DFT results

According to DFT-LDA, 8H-zinc monosulfide ((10-10) biaxial strain, ε = -1.5%) has an electron effective mass of 0.16 m_e. When unstrained ZnS (hexagonal (C6v)) is measured, the electron mass is 0.28 m_e (single crystal).
According to SCAN, Na2CuF4 in P21/c (+2% uniaxial strain along [010]) (remark: doubtful) has an electron effective mass of 6.32 m_e.
According to rVV10, the tungsten molybdenum selenide W<sub>3</sub>MoSe<sub>8</sub> in P-6m2, hexagonal has an electron effective mass of 0.59 m_e.
At the DFT (PBEsol) level, the sodium lithium tantalum oxide NaLiTa<sub>2</sub>O<sub>6</sub> in R32, rhombohedral (remark: doubtful) shows an electron effective mass of 0.59 m_e.
According to DFT (r2SCAN), the indium gallium aluminum arsenide InGa<sub>2</sub>Al<sub>2</sub>As<sub>5</sub> in Cm, monoclinic (biaxially strained by +2% in the (001) plane, cell otherwise fixed) has an electron effective mass of 0.07 m_e.
According to GLLB-SC, In2GaP3 in P3m1 (+1% biaxial strain in the (0001) plane) has an electron effective mass of 0.11 m_e.
At the r2SCAN+D3(BJ) level, the magnesium zinc oxide MgZn<sub>7</sub>O<sub>8</sub> in Pm, monoclinic shows an electron effective mass of 0.21 m_e.
At the GLLB-SC level, CsKH<sub>6</sub>SnO<sub>6</sub> in R3, rhombohedral (biaxially strained by +3% in the (0001) plane, cell otherwise fixed) shows an electron effective mass of 0.53 m_e.
At the DFT (PBE) level, the sodium lithium sulfide NaLiS<sub>2</sub> in P6<sub>3</sub>/mmc, hexagonal (+1.6% [1-100] uniaxial strain, lateral dimensions fixed) shows an electron effective mass of 0.39 m_e.
According to DFT (PBEsol), Ge<sub>3</sub>In<sub>2</sub>O<sub>6</sub> in I4/mmm, tetragonal has an electron effective mass of 0.52 m_e.
At the DFT (PBE) level, ZrSi<sub>2</sub>O<sub>6</sub> in C2, monoclinic (-2% [100] uniaxial strain) shows an electron effective mass of 0.60 m_e.
According to r2SCAN+D3(BJ), AlB<sub>5</sub>P<sub>6</sub> in Amm2, orthorhombic has an electron effective mass of 0.20 m_e.
At the DFT (PBE) level, the hafnium zirconium sulfide Hf<sub>3</sub>Zr<sub>2</sub>S<sub>10</sub> in C2/m, monoclinic (+2% [010] uniaxial strain) shows an electron effective mass of 0.60 m_e.
At the DFT (PBE) level, Mo3WS8 in Pmm2 (remark: doubtful) shows an electron effective mass of 0.71 m_e.
At the PBE+D3(BJ) level, Cd2 O8 S1 Se1 in Amm2, No. 38 ((001) in-plane biaxial strain of -0.8%) shows an electron effective mass of 0.41 m_e.
At the DFT-LDA level, pyrochlore La2Hf2O7 in Fd-3m (remark: doubtful) shows an electron effective mass of 0.88 m_e.